When SiMe3(OMe) adsorbed on bare θ-TaN(0001), ending in Ta (coverage 1.12 per nm², reacted: split into SiC3H9O (on Ta), CH2 (on Ta) and H (on Ta), 1 Si-C and 1 C-H bonds opened) is calculated with vdW-DF2 (remark: the same calculation in r2SCAN+rVV10 missed its lab check; the surface is metastable, as it has a lower form; other products may be lower), the reactive adsorption energy from the gas (negative if exothermic) is -3.07 eV.
When SiMe3Cl adsorbed on hydroxylated bixbyite In2O3(111), with 3.4 bridging OH per nm² (coverage 0.56 per nm², reacted: split into SiC3H9 (on O) and Cl (on In), 1 Si-Cl bond opened) is calculated with ωB97M-V//r2SCAN+rVV10 (remark: not checked against measurements; other products may be lower), the reactive adsorption energy from the gas (negative if exothermic) is -2.01 eV.